* HfGeN2O (Cc), -0.5% biaxial strain in the (001) plane: HSE06 distance from oxygen to the furthest atom in its first coordination sphere 1.919 angstrom, lattice strain perpendicular to the (001) planes 0.494 %
* Pb₃GeO₈ (P2, No. 3), -4.5% biaxial strain in the (001) plane: r²SCAN distance from oxygen to the furthest atom in its first coordination sphere 2.201 angstrom, lattice strain perpendicular to the (001) planes 4.454 %
* C₂₂H₁₂N₂O₂S (P1̄, No. 2), at 2 GPa: rVV10 distance from oxygen to the furthest atom in its first coordination sphere 1.457 angstrom, relative volume change -9.425 %
* ordered Al₀.₅Ga₀.₅NbO₄ (Cm, No. 8), +1% uniaxial strain along [001]: r²SCAN distance from oxygen to the furthest atom in its first coordination sphere 2.209 angstrom, strain averaged over the two transverse directions -0.297 %
* SiO₂ (P2₁2₁2₁, No. 19), -0.5% biaxial strain in the (001) plane: PBEsol distance from oxygen to the furthest atom in its first coordination sphere 1.621 angstrom, lattice strain perpendicular to the (001) planes -0.057 %
* C₄H₁₂F₄O₂Se₂Sn₂ (P1̄, No. 2), +1.2% uniaxial strain along [100]: HSE06+D3 distance from oxygen to the furthest atom in its first coordination sphere 1.713 angstrom, strain averaged over the two transverse directions -0.382 %
* R-Nb₂O₅, -2% biaxial strain in the (010) plane: HSE06 distance from oxygen to the furthest atom in its first coordination sphere 2.144 angstrom, lattice strain perpendicular to the (010) planes 1.391 %
* ordered Ge₀.₅Si₀.₅O₂ (C222₁, No. 20): PBEsol distance from oxygen to the furthest atom in its first coordination sphere 1.742 angstrom
* CoVO₄ (Cmmm, No. 65), -1% biaxial strain in the (100) plane: r²SCAN distance from oxygen to the furthest atom in its first coordination sphere 1.869 angstrom, lattice strain perpendicular to the (100) planes 0.396 %
* RuInO₄ (P2₁/c, No. 14), +3% biaxial strain in the (001) plane: r²SCAN distance from oxygen to the furthest atom in its first coordination sphere 2.172 angstrom, lattice strain perpendicular to the (001) planes -2.628 %
* montroydite (HgO), +0.75% uniaxial strain along [100]: r2SCAN+D3(BJ) distance from oxygen to the furthest atom in its first coordination sphere 2.064 angstrom, strain averaged over the two transverse directions -0.347 %
* CuNbO3 (C2/m), +4.5% uniaxial strain along [100]: HSE06 distance from oxygen to the furthest atom in its first coordination sphere 2.068 angstrom, strain averaged over the two transverse directions -1.006 %
* SiGe₅O₁₂ (Cm, No. 8), at 6 GPa: r²SCAN distance from oxygen to the furthest atom in its first coordination sphere 1.766 angstrom, relative volume change -12.06 %
* Fe₂YO (Imma, No. 74), -1% uniaxial strain along [010]: PBEsol distance from oxygen to the furthest atom in its first coordination sphere 1.930 angstrom, strain averaged over the two transverse directions 0.343 %
* LaSc3O6 (Imm2), -1% biaxial strain in the (010) plane: r²SCAN distance from oxygen to the furthest atom in its first coordination sphere 2.226 angstrom, lattice strain perpendicular to the (010) planes 0.929 %
* BaCa3O4 (Cmmm), at 6 GPa: HSE06 distance from oxygen to the furthest atom in its first coordination sphere 2.571 angstrom, relative volume change -5.212 %
* Sr2Cu3O5 (Immm), -0.75% biaxial strain in the (001) plane: r²SCAN distance from oxygen to the furthest atom in its first coordination sphere 2.145 angstrom, lattice strain perpendicular to the (001) planes 0.665 %
* Ca7In3O2 (Cmmm), at 0.5 GPa: r²SCAN distance from oxygen to the furthest atom in its first coordination sphere 2.462 angstrom, relative volume change -0.968 %
* C₂₀H₁₇ClN₂O₄ (P1, No. 1), at 4.5 GPa: rVV10 distance from oxygen to the furthest atom in its first coordination sphere 1.491 angstrom, relative volume change -15.46 %
* La2O3 (Pnma), -1% biaxial strain in the (100) plane: r²SCAN distance from oxygen to the furthest atom in its first coordination sphere 2.764 angstrom, lattice strain perpendicular to the (100) planes 0.899 %
* Cs2U2O7 (C2/m), +2.25% biaxial strain in the (001) plane: r²SCAN distance from oxygen to the furthest atom in its first coordination sphere 2.353 angstrom, lattice strain perpendicular to the (001) planes -2.177 %
* C₂N₄O₄Te₃ (C2/c, No. 15), +2.4% uniaxial strain along [010]: HSE06+D3 distance from oxygen to the furthest atom in its first coordination sphere 1.241 angstrom, strain averaged over the two transverse directions -0.117 %
* ordered Cd₀.₂Mg₀.₂Zn₀.₆O (P1, No. 1), +1.2% uniaxial strain along [010]: HSE06 distance from oxygen to the furthest atom in its first coordination sphere 2.199 angstrom, strain averaged over the two transverse directions -0.431 %
* C6H15Cl3CuN2O (Pna21), at 1.5 GPa: rVV10 distance from oxygen to the furthest atom in its first coordination sphere 1.002 angstrom, relative volume change -6.236 %